DFT results

According to HISS, Fe(Ga)–H(i) in monoclinic gallium(III) oxide (at the Ga site with 6 O neighbors (average distance 2.00 Å), spin moment 5 μB in the +1 charge state and 4 μB in the 0 charge state, with the +1 charge state in a metastable structure) (remark: the host also self-traps holes; such values missed their lab check) has a vertical luminescence energy for valence-band hole capture, initial defect charge 0 of 2.26 eV and a vertical photoionization energy for hole emission from charge state +1 of 4.45 eV. At the r²SCAN on HSE06 geometries level, S(C)–V(Si) in 4H-silicon carbide [P6_3mc] (4H polytype, charge +1, spin 3/2, on the hexagonal site of Si and the quasi-cubic site of C, about Cs symmetry, nucleus: C with 4 Si at 1.88 to 1.89 Å, 2.91 Å from the atom with the most spin, mean of 2 alike) (remark: a state with opposed spins is lower; the ground state is unsure; in a test radical the isotropic part was over 25% off the all-electron value) shows a ¹³C Fermi contact term a of 7.57 MHz and a ¹³C anisotropic hyperfine parameter b (A∥ = a + 2b) of 1.91 MHz. According to HSE06 hybrid DFT, a Mn(Al) center in magnesium aluminate spinel (remark: less sure for a partly filled d or f shell; the host's gap may be too narrow; this method missed its lab check) has a (0/+1) defect level above the top of the valence band of 2.83 eV, a donor ionization energy (0/+1) of 4.35 eV, an acceptor ionization energy (−1/0) of 4.15 eV and a (−1/0) defect level below the bottom of the conduction band of 3.04 eV. According to HSE06 on r²SCAN geometries, a metal with a share of the trapped electrons at an O vacancy (charge 0) in amorphous In-Ga-Zn oxide (In:Ga:Zn = 1:2:1) (remark: such values missed their lab check; a learned potential made the glass; some sites include a lasting rearrangement of the glass) has a maximum absolute ⁷¹Ga quadrupolar coupling constant C_Q among 38 sites where that atom is Ga of 35.0 MHz, a 1σ site-to-site scatter of the unsigned ⁷¹Ga quadrupole coupling C_Q (e²qQ/h) for 38 sites where the atom in question is Ga of 6.5 MHz, a mean ⁷¹Ga quadrupolar coupling strength C_Q (magnitude) over 35 sites bonded to 3 O of 19.7 MHz and a mean ⁷¹Ga quadrupolar coupling strength C_Q (magnitude) over 3 sites bonded to 4 O of 22.8 MHz. According to r²SCAN+rVV10, Ru(10-10) slab, initially bare, with I surface coverage of 6.5 atoms per square nanometre (periodic surface cell, 0.92 nm² in area) (remark: its electronic state is in doubt; r2SCAN+rVV10's magnetism here may be an artefact) has a mean atoms-in-molecules (AIM) charge by Bader partitioning for added I with Ru coordination number 3 of -0.17 e and a mean I-Ru bond length for added I bonded to 3 Ru of 2.739 Å. At the transition-state theory with Eckart tunneling on ωB97M-V//ωB97X-D3(BJ) level, the reaction of MoO2F2 with H2O2 to form MoO2(OOH)F and HF in the gas phase (remark: this method missed its lab check on rates) shows a log10 of the ratio of reaction rate to collision rate at 100 °C in the high-pressure limit of -9.2, a log10 of the ratio of reaction rate to collision rate at 200 °C in the high-pressure limit of -8.4, a log10 of the ratio of reaction rate to collision rate at 300 °C in the high-pressure limit of -7.9 and a log10 of the ratio of reaction rate to collision rate at 400 °C in the high-pressure limit of -7.5. At the ωB97M-V//r²SCAN+rVV10 level, the reaction La* + 3 Cl* + 3 H(Me2amd)(g) → La vacancy + La(Me2amd)3(g) + 3 HCl(g) (Me2amd = N,N'-dimethylacetamidinate) at a top La atom (originally bonded to 8 Cl) on (10-10) facet of LaCl3 (periodic surface cell, 1.96 nm² in area) (remark: r2SCAN+rVV10 missed its lab check on which materials etch) shows an overall ΔE per removed atom of 6.96 eV. According to HSE06 hybrid DFT, F(N)–Mn(Ga) in hexagonal gallium nitride (charge +1, spin 5/2, about Cs symmetry, nucleus: Ga with 4 N at 1.92 to 1.96 Å, 3.12 Å from the atom with the most spin, mean of 2 alike) (remark: the isotropic part lacks core polarization) has a gallium-69 hyperfine parameter along the principal axis of weakest coupling of 6.58 MHz, an intermediate-magnitude principal value of the ⁶⁹Ga hyperfine tensor of 7.35 MHz and a largest-magnitude principal value of the ⁶⁹Ga hyperfine tensor of 8.94 MHz. According to HSE06-D3(BJ)//r²SCAN+rVV10, the ligand transfer O* + SiF4 → O-SiF3* + F*, which hands F to a top Si atom (originally bonded to 4 O) on amorphous SiO2 with 1.4 free OH per nm² (periodic surface cell, 1.45 nm² in area) (remark: not checked against measurements; one patch of a glass that a learned potential made; the site is in a strained three-membered ring; the surface is metastable, as it has a lower form) has an intrinsic barrier from the adsorbed state of 0.98 eV, an E_TS − E_separated reactants of 0.54 eV, a transition-state energy relative to the final state, E_TS − E_FS of 2.44 eV and an effective barrier, defined as the largest rise from any state to a later state of 0.98 eV. At the harmonic transition-state theory on rev-vdW-DF2 level, scission of surface-bound HCOOH into surface-bound HCO and OH on Mo(110) predosed with I to 5.3 atoms/nm² (slab area 1.12 × 10⁻¹⁴ cm² per cell) (remark: this method missed its lab check on clean surfaces' barriers; the layer rearranges into a higher form than its reference, and a lower one may exist; any barrier to entering the layer is left out) shows a log10(s_r) at 300 °C, with s_r the reactive sticking coefficient without blocking by the layer of -0.2. At the GGA-PBEsol level, the band of the Si-O stretch of O bonded to Mo and Si (mixed with the antisymmetric Mo-O stretch of O bonded to Mo and Si; the lower in wavenumber of 2 such; one mode per cell) at the reacting site after the step O-H* + O-MoO2Cl* → (O)2MoO2* + HCl (earlier: MoO2Cl2 binds at O-H and loses Cl as HCl) on OH/H-terminated Si(100)-(2×1) (one of each per dimer, all OH on the same side of the dimer row) (computational cell 1.2 nm² in area) (remark: not checked against measurements; the product may have lower forms) shows an infrared band strength per cell for out-of-plane polarisation of 0.0 km/mol. According to HSE06 ΔSCF, an N atom (bonded to 3 Si at 1.72 to 1.73 Å; 4.5 Å from the defect's centre; 1.0 Å into the amorphous SiO2 from the interface at the Si face (0001) of 4H-SiC) at an O vacancy (charge 0; 3.9 Å into the amorphous SiO2 from the interface at the Si face (0001) of 4H-SiC) in a stack of nitrided 4H-SiC/SiO2 stack with (0001) and (000-1) interfaces (remark: atoms' shifts narrowly missed their lab check; one small model of the interface) has a N 1s BE (vs. 4H-SiC VBM, calibrated to one measured line) of 396.00 eV. According to PBEsol ΔSCF on r²SCAN+rVV10 geometries, a surface Pt atom (bonded to H and 9 Pt; level with the adsorbate-free surface's top heavy atom; one of 3 alike) beside the adsorbed product of the step SiH4 → SiH3* + H* on adsorbate-free Pt (111) facet (surface coverage 0.94 nm⁻²) (remark: its lab check passed, but had no case like this; the program warned about the relaxation's electronic state; the product may have lower forms) has a Pt 4f7/2 core-level binding energy (CLBE, Fermi-level reference, aligned to one measured peak) of 70.83 eV and a ΔBE(Pt 4f7/2) vs. the substrate peak of -0.24 eV. At the r2SCAN meta-GGA level, substitutional W on the Al sublattice at the Al3Sc(111)/N-terminated wurtzite AlN(000-1) coincidence interface (substitutional at the most loosely packed Al site, 1.16 nm² per solute, 4:13 supercell matching, rotation 13.9°, in-plane strain in AlN of 3.2% and 3.2%) (remark: not checked against measurements; an idealized interface, with no sites tried inside the AlN) shows an energy of the segregated solute minus that of the solute on a substitutional site in bulk Al3Sc of 0.16 eV. At the LAK on r²SCAN geometries level, InGaZnO4 (R3m) with Pb on 6.25% of the Ga sites (7.7×10²⁰ cm⁻³) (crystal with Ga and Zn in separate layers, periodic array of neutral dopants, at the undoped r2SCAN lattice, no spin-orbit coupling) (remark: not checked against measurements) shows a net magnetic moment per dopant of 0.99 Bohr magnetons, an atom-resolved magnetic moment M(Pb) of 0.29 Bohr magnetons and a spin magnetic moment on the atoms coordinating Pb of 0.55 Bohr magnetons. At the r2SCAN meta-GGA level, an O atom (bonded to 2 Ga and 2 Zn; 3.17 Å from the defect) at an O vacancy (charge +2; the missing O was bonded to 2 In and 1 Ga; nearest metals Ga at 2.3 Å, In at 2.5 Å, Zn at 2.6 Å, In at 2.9 Å and Zn at 3.2 Å) in InGaZnO4 (amorphous, quench rate = 3 K/ps) (remark: such values missed their lab check; a learned potential made the glass; includes a lasting rearrangement of the glass) shows a ¹⁷O quadrupolar coupling constant C_Q of 3.08 MHz and an electric field gradient asymmetry parameter of 0.83. According to rev-vdW-DF2, solid Ba(C11H21N2)2 (C11H21N2 has SMILES CC(=CC(C)=NC(C)C)[N-]C(C)C) (molecular crystal, space group C2/c, 2 formula units per primitive cell, hypothetical packing copied from the Sr analogue) (remark: this method missed its lab check on differences between like compounds; probably too high, as the crystal has no thermal expansion or disorder; a very soft mode may overstate the entropy and pressure) has a molar entropy of sublimation at T = 298 K and p = 1 bar of 284 J/(mol K). At the r²SCAN on HSE06 geometries level, vanadium at an interstitial site in diamond-cubic germanium (at the measured lattice, charge +1, spin 2, about Td symmetry, nucleus: V with 10 Ge at 2.57 to 2.87 Å, part of the defect and with the most spin) (remark: a mean over unlike nuclei or directions) shows a net spin within the atom's Voronoi cell of 2.953 electrons. According to r2SCAN meta-GGA, an extra Sc atom in OSG (SiCOH) with a CH3:Si ratio of 1:3 (defect charge +2, E_F at mid-gap, mean over cells (lowest-energy site in each)) (remark: not checked against measurements; the glass is a bond-switching model) has an E_sol (ref. bulk Sc) of 0.73 eV and a solution energy relative to an isolated Sc atom of -3.28 eV. According to GGA-PBEsol, S(i) migration in anatase (titanium dioxide) (path: the lowest for long-range travel, charge +2) (remark: not checked against measurements) has a migration barrier E_m of 0.98 eV, a migration volume ΔV_m = ∂E_m/∂P of 3.3 Å^3, a strain derivative of the migration barrier for biaxial strain in the (001) plane (tensile positive) of 74 meV/%, a min. dE_m/dε over orientations (uniaxial stress ∥ [100], tensile ε > 0) of 3 meV/% and a largest (most positive) strain coefficient of the migration energy among orientations, under uniaxial tension along [100] of 59 meV/%. According to LAK on r²SCAN geometries, α-Ga2O3 (R-3c) with Ge on 3.12% of the Ga sites (1.3×10²¹ cm⁻³) (periodic array of neutral dopants, at the undoped r2SCAN lattice, no spin-orbit coupling) (remark: the same calculation in HSE06 missed its lab check) has an E_F − E_V of 4.984 eV, an electron optical effective mass of 0.439 m_0 and an unscreened plasma energy ħω_p of 2.02 eV. At the r2SCAN meta-GGA level, the 12 O atoms (those within 4 Å of the defect) at an O vacancy holding one H (charge +1; as H on metal; the missing O was bonded to 4 Zn; nearest metals Zn at 1.9 Å, Zn at 1.9 Å, Zn at 2.1 Å, Zn at 2.6 Å and Zn at 3.2 Å) in amorphous oxide of In and Zn in the atomic ratio 1:5 (remark: not checked against measurements; a learned potential made the glass; without the cell's charged background, about 0.2 eV higher per unit of positive charge) shows a mean initial-state ΔE_B(O 1s) relative to the same atoms with no defect of 0.15 eV. At the r2SCAN meta-GGA level, Ba(Hf)–F(O) in m-hafnia (q = -3, 3-fold coordinated O site, host O–Hf bond lengths 2.04–2.14 Å) (remark: such values missed their lab check, which had only other elements; the frozen core may make Hf's shifts 10 to 20% too large) shows a hafnium 4f initial-state core-level shift (CLS) in binding energy with respect to the pristine crystal, for the one atom with the lower value among 2 inequivalent types 2.4 Å from the center of the defect of -0.81 eV, a Hf 4f BE shift vs. defect-free bulk in the initial-state approximation (single atom 2.4 Å from the defect centre, higher-valued of 2 environments at this distance) of -0.52 eV, a Hf 4f binding energy shift relative to defect-free bulk in the initial-state approximation (single atom 3.4 Å from the defect centre) of -0.46 eV and a Hf 4f binding energy shift relative to defect-free bulk in the initial-state approximation (single atom 3.9 Å from the defect centre) of -0.81 eV. According to LAK on r²SCAN geometries, an In atom (bonded to 5 O at 2.06 to 2.62 Å) in amorphous multicomponent oxide with In, Ga and Zn cations in a mole ratio of 2:3:1 (non-defective cell, melt-quench realization 3) (remark: such values missed their lab check, which had only other elements; a learned potential made the glass) has an indium-115 quadrupolar coupling C_Q of 511 MHz.